{"compound": "an extra B atom in amorphous Hf41Si11N48", "system": "relaxed from the largest voids, mean over sites", "method": "RPBE on r2SCAN geometries", "remark": "not checked against measurements; a learned potential made the glass", "solution energy (against bulk B) [eV]": 0.57}
{"compound": "MFM capacitor at V = 0 (film: Pca21 HfO2 (001), both electrodes: TiN (111) with Ti termination)", "system": "8 cation planes thick, rock-salt TiN strained to fit the film, abrupt single-domain model, polarization counted from cubic fluorite, with 1/2 F added for each outermost cation at its top interface, at the top electrode", "method": "spin-polarized r2SCAN+rVV10 on geometries relaxed without spin", "remark": "the same calculation in r2SCAN+rVV10 missed its lab check; includes any change in the interface's bonding", "change in the electron barrier on polarization switching (pointing away from the electrode minus toward it) [eV]": 0.55}
{"compound": "(001)-oriented polar orthorhombic Hf0.5Zr0.5O2 (space group Pca2_1) between short-circuited (110)-oriented molybdenum electrodes", "system": "N = 8 cation planes, ordered alloy, bcc Mo strained to the film, abrupt monodomain model, polarization counted from cubic fluorite, pointing away from the bottom interface, one added O between cation planes 6 and 7 counted up from the bottom, one per 79 Å², neutral supercell", "method": "r2SCAN+rVV10", "remark": "not checked against measurements", "distance from the added O to the nearest Zr (after relaxation) [Å]": 2.09, "distance from the added O to the nearest O (after relaxation) [Å]": 2.24, "distance from the added O to the nearest Hf (after relaxation) [Å]": 2.08}
{"compound": "rearranged form of amorphous SiO2 with F", "system": "one impact of a neutral 35 eV Ar atom, incident along the normal, aimed at a point 0.1 Å from the highest Si atom, on a line that passes 0.89 Å from F 0.8 Å above the top and 0.10 Å from Si 0.4 Å below the top, slab at 0 K, depths below the host's highest atom, negative above it", "method": "r2SCAN molecular dynamics", "remark": "one trajectory, not a mean; a learned potential made the glass", "kinetic energy of the projectile (at 34.9 fs) [eV]": 3.24, "kinetic energy of the projectile (at 51.2 fs) [eV]": 3.62, "kinetic energy of the projectile (at 65.7 fs) [eV]": 4.02, "kinetic energy of the projectile (at 80.3 fs) [eV]": 4.03}